DFT results

[HSE06] MgSn in P-6m2 (remark: doubtful): mean Fermi velocity = 12.45 10⁵ m/s